DFT results

CdGaSbTe in R3m by r2SCAN (remark: doubtful: the gap is so narrow that the bands may be inverted) -> hole mass (harmonic mean over directions) 0.055 m_e
MgCdO2 in I-42d by AK13 (remark: doubtful) -> hole mass (harmonic mean over directions) 1.797 m_e
In2Ga4PAs5 in Pmm2 by r2SCAN -> hole mass (harmonic mean over directions) 0.116 m_e
ScSb3S6 in R-3 by LDA -> hole mass (harmonic mean over directions) 0.629 m_e
Bi4Sb2Se3 in P-3m1 by r²SCAN+D3(BJ) -> hole mass (harmonic mean over directions) 0.164 m_e
CaMg2H6 in P4/mmm by r2SCAN -> hole mass (harmonic mean over directions) 0.614 m_e
MgGePN in I212121 by HLE17 -> hole mass (harmonic mean over directions) 0.525 m_e
Rb2Ra2S3 in C2/m by r2SCAN (remark: doubtful) -> hole mass (harmonic mean over directions) 1.182 m_e
Rb2HSeI in P21/m by PBEsol -> hole mass (harmonic mean over directions) 1.424 m_e, shear modulus (Hill average) 4.73 GPa, Young's modulus (Hill average) 12.41 GPa, Poisson's ratio (Hill average) 0.311, longitudinal speed of sound in a polycrystal 2.228 km/s
Mg2BeTe3 in Cc by r2SCAN -> hole mass (harmonic mean over directions) 0.450 m_e
Ca2AlIn3O8 in Pm by rMS-RPBEl (remark: doubtful) -> hole mass (harmonic mean over directions) 2.252 m_e
Ag2CdSiSe2Te2 in C2 by PBEsol -> hole mass (harmonic mean over directions) 0.328 m_e, shear modulus (Hill average) 14.92 GPa, Young's modulus (Hill average) 40.61 GPa, Poisson's ratio (Hill average) 0.361, longitudinal speed of sound in a polycrystal 3.441 km/s
Ba2TiPdO6 in Fm-3m by r2SCAN (remark: doubtful) -> hole mass (harmonic mean over directions) 2.929 m_e
LiGaSi in P63/mmc by r2SCAN (remark: doubtful: the gap is so narrow that the bands may be inverted) -> hole mass (harmonic mean over directions) 0.272 m_e
BaSrAl4O8 in P-31m by r2SCAN -> hole mass (harmonic mean over directions) 2.357 m_e
AuBiO4 in I-4 by mBJ (remark: doubtful) -> hole mass (harmonic mean over directions) 2.591 m_e
K3HCl2 in P-3m1 by r2SCAN (remark: doubtful) -> hole mass (harmonic mean over directions) 5.408 m_e
GaBP2 in P-4m2 by GLLB-SC -> hole mass (harmonic mean over directions) 0.257 m_e
scandium orthoniobate (ScNbO4) in F-43m by AM05 (remark: doubtful) -> hole mass (harmonic mean over directions) 1.780 m_e
AuAlSeS in Pma2 by vdW-DF3-opt1 -> hole mass (harmonic mean over directions) 0.314 m_e, highest zone-centre vibration of the computed cell 474.6 cm⁻¹, energy of mixing from AuAlS2 and AuAlSe2 in the Pccm structure 1.569 meV/atom
Ac4N2TeSeI2 in Cm by PBEsol -> hole mass (harmonic mean over directions) 1.582 m_e, highest zone-centre vibration of the computed cell 458.3 cm⁻¹, energy of mixing from Ac2NSeI and Ac2NTeI in the C2/m structure 10.50 meV/atom
NaPbIrH6 in P3m1 by PBEsol -> hole mass (harmonic mean over directions) 1.018 m_e, elastic constant C11 62.30 GPa, elastic constant C12 19.38 GPa, elastic constant C13 7.11 GPa, elastic constant C33 19.01 GPa
BaBi2S4 in R-3m by rVV10 -> hole mass (harmonic mean over directions) 0.559 m_e, shear modulus (Hill average) 21.48 GPa, Young's modulus (Hill average) 54.62 GPa, elastic constant C11 81.36 GPa, elastic constant C12 25.97 GPa
SrCaZn2Te2O10 in C2 by PBEsol -> hole mass (harmonic mean over directions) 1.969 m_e, highest zone-centre vibration of the computed cell 758.2 cm⁻¹
CuHg2AlTe4 in I-4 by r2SCAN -> hole mass (harmonic mean over directions) 0.124 m_e
Mg2Al2Se3Te2 in P-3m1 by r²SCAN+D3(BJ) -> hole mass (harmonic mean over directions) 0.699 m_e
Ga3Al3TeSe2S3 in P31m by r²SCAN+D3(BJ) -> hole mass (harmonic mean over directions) 0.514 m_e, highest zone-centre vibration of the computed cell 427.2 cm⁻¹, energy of mixing from GaAlTeS and GaAlSeS in the P3m1 structure -1.438 meV/atom
Rb2CdF2Cl2 in I4/mmm by r²SCAN+D4 -> hole mass (harmonic mean over directions) 4.088 m_e
Ba3NAs in P63/mmc by PBEsol -> hole mass (harmonic mean over directions) 0.250 m_e
BaSr2CaO4 in Cmmm by r2SCAN (remark: doubtful) -> hole mass (harmonic mean over directions) 1.101 m_e
Ag2MgSnCl6 in R3 by r²SCAN+SOC -> hole mass (harmonic mean over directions) 1.856 m_e
SnHfSi2O8 in P2/m by LDA -> hole mass (harmonic mean over directions) 1.458 m_e